According to r²SCAN+rVV10, initially clean Mo(100) after adsorption of 15.2 N atoms per nm² (0.79 nm² slab cell) (remark: a rebuilt layer, which a real surface needn't reach; from a provisional projection; r2SCAN+rVV10's magnetism here may be an artefact) has a ⟨ICOHP⟩ of N–Mo bonds, added N bound to 3 Mo of -5.16 eV and an average covalent bond order ICOBI between N and Mo for newly added N bonded to 3 Mo of 0.81.